According to PBE+U, EuPt2Ge (Pnma) has a cell parameter a of 7.743 angstrom, a unit cell dimension b of 7.065 angstrom and a lattice parameter c of 5.828 angstrom.
At the DFT (PBEsol) level, TaNbV2Si4 (Pmmm) (at 2.5 GPa) shows a cell parameter a of 3.380 angstrom, a unit cell dimension b of 4.423 angstrom, a lattice parameter c of 7.470 angstrom, a D_calc of 7.256 g/cm^3, an average nearest-neighbour interatomic distance of 2.480 angstrom and a ⟨d_NN⟩ (V site, 12-fold coordination) of 2.683 angstrom.
Experiment gives InVO4 (phase not stated) a density of 4.61 g/cm³ (crystalline phase). According to DFT (r2SCAN), indium vanadate (Cmmm) has a cell parameter a of 6.580 angstrom, a unit cell dimension b of 6.822 angstrom, a lattice parameter c of 3.002 angstrom, a D_calc of 5.662 g/cm^3 and an average nearest-neighbour interatomic distance of 1.904 angstrom.
According to DFT (PBE), Ni3Cu3Sn2 (R-3m) (at 4 GPa) has a cell parameter a of 4.211 angstrom, a lattice parameter c of 20.88 angstrom, a D_calc of 9.385 g/cm^3, an average nearest-neighbour interatomic distance of 2.567 angstrom, a distance from tin to the closest atom in its first coordination shell of 2.560 angstrom and a distance from Sn to its farthest first-shell neighbor of 3.023 angstrom.
In experiments on unstrained CrFeO3 (R-3c), the density is 5 g/cm³. According to DFT (PBE), CrFeO3 (R3c) (+1% biaxial strain in the (0001) plane) has a cell parameter a of 5.067 angstrom, a lattice parameter c of 13.48 angstrom, a D_calc of 5.179 g/cm^3, an average nearest-neighbour interatomic distance of 1.958 angstrom, a distance from iron to the closest atom in its first coordination shell of 1.957 angstrom and a distance from Fe to its farthest first-shell neighbor of 2.161 angstrom.
At the DFT (PBEsol) level, TiSi5C6 (P3m1) (+1% uniaxial strain along [11-20]) shows a cell parameter a of 3.115 angstrom, a lattice parameter c of 15.43 angstrom, a D_calc of 3.315 g/cm^3, an average nearest-neighbour interatomic distance of 1.902 angstrom, a distance from titanium to the closest atom in its first coordination shell of 1.978 angstrom and a distance from Ti to its farthest first-shell neighbor of 2.059 angstrom.
At the PBE+U level, Eu3ScBi5 (Cmcm) shows a cell parameter a of 17.14 angstrom, a unit cell dimension b of 9.915 angstrom and a lattice parameter c of 6.718 angstrom.
At the DFT (PBE) level, cubic lead hafnate (Pm-3m) (at 6 GPa) shows a cell parameter a of 4.106 angstrom, a D_calc of 10.40 g/cm^3, an average nearest-neighbour interatomic distance of 2.223 angstrom, a distance from oxygen to the closest atom in its first coordination shell of 2.053 angstrom, a distance from O to its farthest first-shell neighbor of 2.053 angstrom and a ΔV/V of -3.294 %.
At the DFT (PBE) level, RhPt2 (P-3m1) (+2.25% biaxial strain in the (0001) plane) shows a cell parameter a of 2.840 angstrom, a lattice parameter c of 6.652 angstrom, a D_calc of 17.63 g/cm^3, an average nearest-neighbour interatomic distance of 2.732 angstrom, a distance from rhodium to the closest atom in its first coordination shell of 2.732 angstrom and a distance from Rh to its farthest first-shell neighbor of 2.840 angstrom.
At the DFT (PBEsol) level, TaNiAl2 (I-4m2) shows a cell parameter a of 3.773 angstrom, a lattice parameter c of 8.068 angstrom, a D_calc of 8.489 g/cm^3 and an average nearest-neighbour interatomic distance of 2.668 angstrom.
Experiment gives unstrained Ta2O5 (rhombic) a density of 8.2 g/cm³. At the DFT (PBE) level, Ta2O5 (Pmmn) (-1% biaxial strain in the (001) plane) shows a cell parameter a of 3.832 angstrom, a unit cell dimension b of 12.99 angstrom, a lattice parameter c of 3.922 angstrom, a D_calc of 7.515 g/cm^3, an average nearest-neighbour interatomic distance of 1.905 angstrom and a distance from oxygen to the closest atom in its first coordination shell of 1.865 angstrom.
According to DFT (PBEsol), Pb2HfZrO6 (P4/mmm) has a cell parameter a of 4.125 angstrom, a lattice parameter c of 8.252 angstrom, a D_calc of 9.227 g/cm^3, an average nearest-neighbour interatomic distance of 2.228 angstrom, a distance from lead to the closest atom in its first coordination shell of 2.909 angstrom and a distance from Pb to its farthest first-shell neighbor of 2.925 angstrom.